[r2SCAN] Al2TeSSe [Cc] (remark: doubtful: two programs disagree under PBEsol): average nearest-neighbor distance ⟨dNN⟩ = 2.374 Å, length of lattice vector b = 9.777 Å
[r2SCAN] W₃Al₂Ta [P4/mmm]: volume per atom = 15.7 Å³ per atom
[r2SCAN] V₄C₂AsSe [P-6m2]: volume per atom = 12.0 Å³ per atom
[WC] hafnium oxide [Pmn2₁]: theoretical energy band gap = 3.72 eV [experiment: HfO2 (phase not stated): band gap 5.68 eV]
[PBEsol] CuTiHf [I4mm], +3% axial strain along [100] at fixed cross-section (remark: without LO-TO splitting): highest phonon wavenumber at q = 0 (without LO–TO splitting) = 236 cm-1
[MACE-MPA-0 (machine-learned potential)] SnZnZr₄C₂ [P-6m2]: bulk elastic modulus = 119 GPa
[r2SCAN] RuNb₃ [Immm]: lattice constant a = 3.220 Å, length of lattice vector b = 4.543 Å, cell parameter along the c axis = 9.177 Å, ρ = 9.396 g/cm^3, average nearest-neighbor distance ⟨dNN⟩ = 2.778 Å
[r2SCAN] ordered RbSrAs₀.₅Sb₀.₅ [P4mm]: formation energy per atom = -0.96 eV/atom
[rVV10] Sn4S3Se3Te2 [P3m1]: lattice constant a = 3.921 Å, cell parameter along the c axis = 24.31 Å, ρ = 5.454 g/cm^3, average nearest-neighbor distance ⟨dNN⟩ = 2.769 Å
[r2SCAN] ordered Ba₂Se₀.₅S₂.₅ [Cm] (remark: without LO-TO splitting): highest phonon wavenumber at q = 0 (without LO–TO splitting) = 427 cm-1
[vdW-DF] ZnCa₃O₄ [I4/mmm]: frequency of the lowest Γ-point optical mode (negative values denote imaginary frequencies) = -159.1 cm-1
[PBEsol] AgV₃ [Cmmm], keeping the Mo₃Ag lattice: density of states N(E) averaged over approximately EF ± 0.2 eV = 1.226 states/eV per atom, mean Fermi speed = 2.461 10⁵ m/s
[SevenNet-0 (machine-learned potential)] Sc4O2SbTe [P-6m2]: single-crystal elastic constant C44 = 46.60 GPa, ν_VRH = 0.347, polycrystalline longitudinal sound velocity = 4.972 km/s, polycrystalline shear wave velocity = 2.409 km/s, ΘD (elastic) = 311.7 K
[PET-MAD-S 1.6 (machine-learned potential)] In₃Hg₃As₂PSe₃ [Cm], biaxially strained by +3% in the (010) plane: volume per atom = 29.4 Å³ per atom
[PBEsol] rock-salt magnesium oxide, [110] axis strained uniaxially by +0.8%: theoretical minimum direct band gap = 4.534 eV [experiment: unstrained MgO (Fm-3m): band gap 7.83 eV]
[HSEsol] TiSiC₂ [P-4m2], -1.5% axial strain along [110] at fixed cross-section: theoretical minimum direct band gap = 1.504 eV